* the gas-phase dissociative electron attachment e⁻ + NbEtCl4 → NbCl4⁻ + C2H5: PBE0-D3(BJ)//ωB97X-D3(BJ) (remark: not checked against measurements) thermochemical threshold at 0 K -1.04 eV
* single Pt atom on unsupported graphene with a six-carbon hole (one ring) functionalized with H, one per rim atom on all 6 rim atoms, at the transition state for passing through: r²SCAN+rVV10 atom-to-midplane distance of the sheet 0.28 Å, Pt Bader charge 0.10 e, Hirshfeld-partitioned spin magnetization on Pt 0.00 Bohr magnetons, total magnetic moment 0 Bohr magnetons, shortest platinum–hydrogen distance 1.84 Å, shortest platinum–carbon distance 2.06 Å
* one F adatom on bare c-TaN(100) (distorted): transition-state theory on RPBE with rev-vdW-DF2's prefactor (remark: the same calculation in r2SCAN+rVV10 missed its lab check on barriers; a soft, vacancy-free slab, unlike the real crystal) hopping rate per path in the second easiest direction at 25 °C 1.2e-07 s⁻¹, hopping rate per path in the second easiest direction at 100 °C 0.00098 s⁻¹, hopping rate per path in the second easiest direction at 250 °C 30 s⁻¹, hopping rate per path in the second easiest direction at 400 °C 9100 s⁻¹
* indium gallium oxide (amorphous, 2 In per 1 Ga), O atom (bonded to 2 In and 1 Ga at 1.85 to 2.22 Å), defect-free, quenched sample 2: r²SCAN (remark: such values missed their lab check; a learned potential made the glass) ¹⁷O quadrupolar coupling constant C_Q 5.79 MHz, asymmetry parameter η of the electric field gradient tensor 0.15
* Cu_Sc substitutional defect at the coincidence-site interface of Al3Sc(111) and TiN(111), the latter N-terminated, one solute atom per 0.87 nm², matched at 1:4 surface cells, rotated by 0°, TiN strained by -3.4% and -3.4%: r²SCAN (remark: not checked against measurements; an idealized interface, with no sites tried inside the TiN) lowest segregation energy, referenced to a substitutional site in bulk Al3Sc (negative values favour segregation) -0.47 eV
* Si (Fd-3m), interstitial Ar at the coherent twin boundary on (111), charge 0: r²SCAN (VASP) (remark: not checked against measurements) segregation energy at the lowest-energy site in the fault (negative = bound) -1.736 eV
* Nb(110) with a terrace F density of 0.8 per nm², etch step *Nb + *F → NbF(g) (the Nb is an adatom, and takes F from the terrace), 1.23 nm² cell: r²SCAN+rVV10 (remark: not checked against measurements) ΔEr for forming the adsorbed products, before they desorb 0.48 eV, reaction energy, final state the adsorbed product in its most stable form found 0.30 eV
* gaseous RhF5, name: rhodium pentafluoride: binary-encounter-Bethe (BEB) theory on Hartree-Fock orbitals with an ωB97M-V threshold (remark: not checked against measurements; its ionization threshold is unsure; Hartree-Fock's electronic state may differ from DFT's) σ_max (total electron-impact ionization) 8.04 Å², electron energy E_max at peak ionization cross section 129 eV
* the gas-phase dissociation GaCl2(OSiMe3)⁻ → GaCl(OSiMe3) + Cl⁻: ωB97M-V//ωB97X-D3(BJ) (remark: not checked against measurements) fragmentation energy at 0 K 2.31 eV
* hydrogenated amorphous silicon carbide (SiC:H) with 42% H (modelled as Si40C44H60), reaction Si-H + HCl → Si-Cl + H2 of one molecule with one Si-H bond, at one 1.48 Å bond picked as typical, with the attacked Si bonded to H at 1.48, C at 1.85, C at 1.87 and C at 1.89 Å, and the leaving H to 1 Si: r²SCAN+rVV10 (remark: not checked against measurements; the glass is a bond-switching model) pre-reactive complex energy relative to the separated reactants (free molecule and empty glass) 0.05 eV
* clean (100)-oriented TiN surface, reaction [C4H9O3P]H* + Ru(EtCp)(dmpd) → [C4H9O3P]Ru(EtCp)* + Hdmpd (Ru(EtCp)(dmpd) = (2,4-dimethylpentadienyl)(ethylcyclopentadienyl)ruthenium) at a full inhibitor layer of butylphosphonic acid (bound by BuPO3H2 → PC4H10O3* + ½ H2; 5.6 per nm²), less one molecule per cell,, 1.78 nm² cell, gas at 10 Pa: transition-state theory on r²SCAN+rVV10 (remark: not checked against measurements; from a constrained structure, not a true saddle; with estimated vibrations) Arrhenius Ea of the reaction from the adsorbed state at 250 °C 4.13 eV, base-10 logarithm of the Arrhenius A factor for reaction from the adsorbed precursor state in s⁻¹ at 250 °C 13.6, log10 of the rate constant from the adsorbed state in s⁻¹ at 250 °C -26.2, log10 of the reactive sticking probability at 250 °C -40.0
* wurtzite aluminum nitride, carbon on the nitrogen site adjacent to a hydrogen interstitial defect (C_N–H_i), charge +1, spin 1/2, about Cs symmetry, nucleus: Al with 3 N at 1.83 to 1.88 Å, 1 H at 1.97 Å and 1 C at 2.03 Å, 2.03 Å from the atom with the most spin, mean of 2 alike: DD-PBE0 on HSE06 geometries e²qQ/h of ²⁷Al 8.19 MHz, net unpaired spin inside the atomic Voronoi polyhedron 0.010 electrons
* the gas-phase silylation WOCl4 + SiHCl3 → WO(SiCl3)Cl3 + HCl: ωB97X-D3(BJ) ΔSr(T = 298 K, P = 1 bar) -14.6 J/(mol K), change in zero-point energy on reaction -6.2 kJ mol⁻¹
* clean Ir(111) surface, surface Ir atom (bonded to 9 Ir, and to 2 C and Co of the adsorbate; 0.2 Å above the adsorbate-free surface's top heavy atom) beside intact adsorbed CoCp2, coverage 0.98 per nm²: r²SCAN+rVV10 (remark: partly dissociated, with a bond stretched by over 18%) shortest Ir–Ir bond length 2.70 Å, upper end of the Ir–Ir bond-length range 2.86 Å, substrate–adsorbate bond distance d(Ir–C) 2.34 Å, substrate–adsorbate bond distance d(Ir–Co) 2.61 Å
* wurtzite zinc(II) oxide (P63mc), fluorine on the oxygen site adjacent to an oxygen vacancy (F_O–V_O), charge +1, Cs symmetry, atom: the defect's F, with 4 Zn as neighbours: r²SCAN single-atom spring constant k_max along the stiffest direction with all other atoms clamped 4.95 eV/Å², second-largest eigenvalue of the single-atom Hessian (all other atoms frozen) 4.75 eV/Å², smallest eigenvalue of the on-site force-constant matrix with all other atoms held fixed 2.79 eV/Å²
* gas-phase dissociative ionization e⁻ + TiCp(NH2)3 → TiCp(NH2)2⁺ + NH2 + 2 e⁻: ωB97M-V//ωB97X-D3(BJ) (remark: not checked against measurements) thermochemical threshold at 0 K 9.37 eV